First-principles data

1. methyl-functionalized amorphous SiO₂ (model of SiOCH) with 2.8 Si-CH₃/nm² and 1.4 OH/nm², reaction O-H* + Ru(C6H6)(chd) → O-Ru(C6H6)(chd·H)* (Ru(C6H6)(chd) = (benzene)(1,3-cyclohexadiene)ruthenium) at a full inhibitor layer of (dimethylamino)trimethylsilane (bound by SiMe3(NMe2) + H* → SiC3H9* + C2H7N; 0.7 per nm²), cell footprint 1.45 nm²: ωB97M-V//r2SCAN+rVV10 (remark: not checked against measurements; one patch of a glass that a learned potential made; the slab may have a lower form) TS energy relative to separated reactants 1.17 eV, activation barrier from the adsorbed state 1.90 eV, ΔE‡ shift of the TS level by the inhibitor (inhibited − uninhibited, best site on each) 1.05 eV, E(adsorbed products) − E(separated reactants) -0.24 eV